Simulation summary

r2SCAN molecular dynamics run on O/Al(111) at a coverage of 4.8 atoms/nm², recoil ejection of O from the surface, 0.83 nm² slab at 0 K, O launched at 9.763 eV along the outward normal from 0.01 Å below the top atom, 3 bonds to substrate Al, single run finished: normal translational energy E_n of O at time 5.07 fs = 8.51 eV, normal translational energy E_n of O at time 10.79 fs = 5.87 eV, normal translational energy E_n of O at time 16.62 fs = 3.81 eV, normal translational energy E_n of O at time 25.4 fs = 2.48 eV, normal translational energy E_n of O at time 36 fs = 1.76 eV, normal translational energy E_n of O at time 46.19 fs = 1.37 eV